DFT results

With r2SCAN+rVV10, we obtain for strontium gold oxide (Sr₂AuO₄) (I4/mmm) a ΔE_f of -1.89 eV per atom.

With PET-OMAD-S+D3(BJ) (machine-learned potential), we obtain for La4Sb2S3 (P-3m1) a ΔE_f of -1.61 eV per atom.

With HSE, we obtain for titanium sulfide (Ti₃S) (R-3c) a ΔE_f of -0.66 eV per atom.

With HSE, we obtain for intermetallic TiZnIn₂ (P4/mmm) (remark: doubtful: it includes the strain energy of another functional's geometry) a ΔE_f of -0.15 eV per atom.

Calculations on Sc₆Bi₂SbS₃ (C2/m) with HSE yield a ΔE_f of -1.42 eV per atom.

Calculations on ordered Sr₃As₁.₅P₀.₅ (Cm) with PET-MAD-S 1.6 (machine-learned potential) (remark: doubtful: it relaxed to a cell whose proportions differ from the given one's by over 8%) yield a ΔE_f of -1.32 eV per atom.

Calculations on BaPbO₃ (barium lead oxide) (C2/m) with GGA-PBEsol yield a ΔE_f of -1.70 eV per atom.

With BEEF-vdW, we obtain for Ba₂Ag₅BiSe₃S₃ (Cm) a ΔE_f of -0.77 eV per atom.